DFT results

Formula & Symmetry & Functional & Result \\
\hline
In₃Ir & P4₂/mnm & r²SCAN & bulk modulus B 96 GPa \\
SrRu2AsP & I4mm & r²SCAN & EFG tensor eigenvalue V_zz for P 0.97 ×10²¹ V/m²; asymmetry parameter η of the P EFG tensor 0.00 \\
IrSrB & Cmce & r²SCAN & (ρλ)_max (worst transport axis) 99.3 ×10⁻¹⁶ Ω m² \\
RbCo2As2 & I4/mmm & r²SCAN & real part ε_1 of the complex permittivity for 633 nm light -2.1; imaginary dielectric function ε_2(633 nm) 15 \\